Computed values

When a single additional S atom in titanium disilicide (Fddd, #70) (having taken the site of one Si, which it pushed off, with a the shortest axis and c the longest) is calculated with RPBE (remark: not checked against measurements; a lower pair with a displaced host atom isn't counted), the ΔEf relative to the most stable S site (Ti-rich limit set by E_f = 0 for a native defect) is 3.15 eV, the ΔEf relative to the most stable S site (Si-rich limit set by E_f = 0 for a native defect) is 1.64 eV and the E_f − E_f,min for S sites at mid-range chemical potentials is 2.31 eV.